Calculated properties

Q: What does r2SCAN give for Rh on the In site in bixbyite indium oxide (Ia-3, No. 206) (indium site having 6 oxygen neighbours, mean distance 2.18 Å, excess of spin-up over spin-down worth 1 μB at charge +1 and 0 μB at charge 0) (remark: such energies were too low in their lab check)?
A: The vertical emission energy if radiative (electron capture at charge +1) is 0.11 eV and the vertical photoionization energy (electron release from charge 0) is 1.26 eV.

Task: estimate the RPBE molecular dynamics result for one impact of a neutral 35 eV Ar atom on monolayer of WSe2 (incident along the normal, aimed at a point 0.1 Å from the middle of the widest gap between the top atoms, on a line that passes 1.81 Å from Se at the top and 1.94 Å from Se at the top, slab at 0 K) (remark: not checked against measurements; one trajectory, not a mean).
Answer: number of the slab's bonds left broken 0.00

Q: What does PBE0-D3(BJ)/SMD//B3LYP-D4 give for Si–O bond cleavage in Si(OSiH3)F2-OSiH3 (a cluster model of SiO2) by F⁻ in aqueous solution (6 additional explicit water molecules, 1 M etchant, associative mechanism) (remark: this method missed its lab check)?
A: The Gibbs energy of the reactant complex relative to the separated reactants (25 °C) is 21.6 kJ/mol, the Gibbs energy of the first intermediate relative to the separated reactants (adduct, 25 °C) is -9.2 kJ/mol, the Gibbs energy of the second transition state relative to the separated reactants (Si-O forms, 25 °C) is 21.6 kJ/mol, the Gibbs energy of the second intermediate relative to the separated reactants (adduct, 25 °C) is 10.2 kJ/mol, the Gibbs energy of the third transition state relative to the separated reactants (2 H transfers, 25 °C) is 32.1 kJ/mol and the Gibbs energy of the third intermediate relative to the separated reactants (adduct, 25 °C) is 24.8 kJ/mol.

Task: estimate the RPBE on rescaled r²SCAN geometries result for the H-H pair (interstitial H) in cubic Al (aluminum) (Fm-3m, No. 225) (supercell size: 108 sites) (remark: not checked against measurements; only an order of magnitude, with no vibrational entropy).
Answer: log10 of the equilibrium pairing constant (the pairs' concentration over the product of the lone atoms', all per host atom, in dilute solution at 400 °C) 0.7